Simulation summary

1. cubic gallium monoarsenide in No. 216, shear plane (001), shear direction [100], remaining stresses zero: DFT-r2SCAN shortest Ga-As distance (among the unstrained crystal's neighbours, at the highest stress) 2.41 Å, longest Ga-As distance (among the unstrained crystal's neighbours, at the highest stress) 2.60 Å
2. amorphous InGaZnO4 of low density (5.24 g/cm³), In atom (bonded to 5 O; 3.57 Å from the defect) at an O vacancy holding one H (charge +1; as H on metal; the missing O was bonded to 2 In and 2 Zn; nearest metals In at 2.2 Å, Zn at 2.3 Å, Zn at 3.2 Å, In at 3.3 Å and Ga at 3.5 Å): DFT-r2SCAN (remark: such values missed their lab check, which had only other elements; a learned potential made the glass; includes a lasting rearrangement of the glass; the sign means little, as η is near 1) quadrupole coupling C_Q of ¹¹⁵In 237 MHz, field-gradient asymmetry η 0.93
3. reaction Sc(CH3)Cp2* + H* → ScCp2* + CH4* on Al/Sc-terminated Al3Sc(111): harmonic transition-state theory on optB88-vdW//rev-vdW-DF2 (remark: the same calculation in rev-vdW-DF2 missed its lab check on barriers; the barrier may be far too high, as the path may not begin at the reactant's lowest pose) log10 of the forward rate constant in s⁻¹ (200 °C, per site at unit coverages) -0.5, log10 of the forward rate constant in s⁻¹ (300 °C, per site at unit coverages) 2.1, log10 of the forward rate constant in s⁻¹ (400 °C, per site at unit coverages) 3.9, log10 of the backward rate constant in s⁻¹ (300 °C, per site at unit coverages) -1.5
4. isolated slab of 3 cation layers cut parallel to the (100) plane of β-Ga₂O₃ (space group C2/m), indexing cell: 12.2 × 3.0 × 5.8 Å, adsorbates: none: r2SCAN+rVV10 (remark: not checked against measurements) mean bond length of O bound to 3 cations (at the face with the lower vacuum level) 1.95 Å, mean Bader charge of O bound to 3 cations (at the face with the lower vacuum level) -1.27 e
5. densified amorphous SiO2, one Xe atom, at one cell's bottleneck, in a ring of 8 Si and 8 O atoms, centred 1.69 Å from the nearest atom of the undisturbed glass, closest contact Xe to O 2.70 Å: r2SCAN on r2SCAN+rVV10 geometries (remark: not checked against measurements; the glass is a bond-switching model) barrier to permeation (highest point of the easiest path through the glass, relative to the free gas) 4.53 eV, barrier to diffusion (highest point of the easiest path through the glass, relative to the lowest site) 3.98 eV
6. Mo(110), with half a layer of O in threefold hollows (2×1), intact adsorbed acetone, coverage 0.89 per nm²: r2SCAN on r2SCAN+rVV10 geometries work function with the adsorbate 3.69 eV
7. 4H-SiC (P63mc) with B on 2.08% of the C sites (1.0×10²¹ cm⁻³), periodic array of neutral dopants, site beside 4 Si (quasi-cubic), at the undoped r2SCAN lattice, site symmetry 3m, no spin-orbit coupling: LAK on r2SCAN geometries (remark: not checked against measurements; another form is close in energy, and other methods may prefer it; one dopant per cell can't show mixed charge states) number of free holes per dopant 1
8. gaseous CHI2, name: diiodomethyl radical: ωB97M-V//ωB97X-D3(BJ) C 2p share of the orbital emptied by vertical ionization 57 %, I 5p share of the orbital emptied by vertical ionization 41 %, root-mean-square radius of the orbital emptied by vertical ionization 1.9 Å